First-principles data

[r2SCAN+rVV10] shorted capacitor with a tetragonal BaTiO3 (001) ferroelectric layer (P4mm) on SrRuO3(001) with SrO termination and under Au(001), 17 cation planes thick, ending in TiO2, cubic perovskite SrRuO3 and fcc Au strained to fit the film, abrupt single-domain model, polarized away from the top interface, reached by spontaneous reversal from the opposite polarity, planes counted from the interface that the polarization points away from (remark: not checked against measurements): out-of-plane polar cation-anion offset in cation plane 7 = 0.14 Å, out-of-plane polar cation-anion offset in cation plane 8 = 0.12 Å, out-of-plane polar cation-anion offset in cation plane 9 = 0.14 Å, out-of-plane polar cation-anion offset in cation plane 10 = 0.12 Å, out-of-plane polar cation-anion offset in cation plane 11 = 0.14 Å, out-of-plane polar cation-anion offset in cation plane 12 = 0.12 Å